Pd | HSE06+D3 | local spin moment on Pd 0.52 μ_B